DFT results

Ta3NbTi2C6 (P3m1), neutral Ta monovacancy (site 1 of 3), 48-site supercell, all Δμ = 0 relative to the elemental phases; PET-OMAD-S (machine-learned potential); defect formation energy: 4.84 eV
CdZn2S3 (Imm2), neutral S vacancy (next to 1 Cd and 3 Zn), 30-atom cell, from the pure elements; r2SCAN+D3(BJ)-ATM; defect formation energy: 3.80 eV
Ba2GaTe4 (P21/m), neutral Te monovacancy (site 3 of 3), 28-site supercell, all Δμ = 0 relative to the elemental phases; PET-OMAD-S (machine-learned potential); defect formation energy: 0.83 eV
Sr2CaAl9 (R-3m), neutral Al monovacancy (site 1 of 3), 48-site supercell, all Δμ = 0 relative to the elemental phases; PBEsol (remark: doubtful); defect formation energy: 1.17 eV
Zr3NbC2N2 (P-6m2), neutral C monovacancy, 32-site supercell, all Δμ = 0 relative to the elemental phases; HSE06 (remark: doubtful: it includes the strain energy of another functional's geometry); defect formation energy: 0.77 eV
CsRb2YI6 (R3), neutral Rb monovacancy (site 1 of 2), 30-site supercell, all Δμ = 0 relative to the elemental phases; PBEsol; defect formation energy: 3.84 eV
Tl2SeBr6 (I4/m), neutral Tl monovacancy, 36-site supercell, all Δμ = 0 relative to the elemental phases; PET-OMat-S (machine-learned potential); defect formation energy: 1.99 eV
Nb3In (P4/mmm), neutral Nb monovacancy (14-fold site), 32-site supercell, μ_Nb at the Nb-rich limit; r2SCAN; defect formation energy: 3.00 eV
Ti2Ir2Co2ZnAl (P-4m2), neutral Zn-on-Ti antisite (site 1 of 2), 32-atom cell, from the pure elements; r2SCAN+rVV10; defect formation energy: 1.95 eV
Y2NiZn7 (P-4m2), neutral Zn self-interstitial, 30-site supercell, all Δμ = 0 relative to the elemental phases; r2SCAN+rVV10; defect formation energy: 0.55 eV
ZnSnSi2O7 (C2/c), neutral Sn self-interstitial, 44-site supercell, all Δμ = 0 relative to the elemental phases; r2SCAN; defect formation energy: 4.93 eV
Zr3InC (Pm-3m), neutral In monovacancy, 40-site supercell, all Δμ = 0 relative to the elemental phases; OFR2 (remark: doubtful: it includes the strain energy of another functional's geometry); defect formation energy: 3.93 eV